delafossite AgCrO2 in R-3m, at 300 K; r2SCAN+U; lattice heat conductivity: 52 W m-1 K-1; isotope-pure lattice thermal conductivity (LTC): 53 W m-1 K-1; phonon thermal conductivity for a grain size of 100 nm: 29 W m-1 K-1; phononic thermal diffusivity: 20 mm²/s; heat capacity at constant volume (C_v): 2.64 MJ/(m³ K); anharmonic phonon linewidth as a percentage of phonon frequency (weighted by heat capacity): 0.59